Within HSE06, Hf4SnC2Se [P-6m2] is found to have a calculated E$_g$ of 0.00 eV.
Within SCAN+rVV10, InRh2NiC [P4/mmm] (on the lattice of MgRh2NiC) is found to have a calculated E$_g$ of 0.00 eV.
MoNbSeTe$_3$ [P3m1] (+1.5% biaxial strain in the (0001) plane) was studied in N12-SX, where its calculated E$_g$ equals 0.00 eV.
Within B3LYP, CsScS2 [R-3m] is found to have a calculated E$_g$ of 3.03 eV.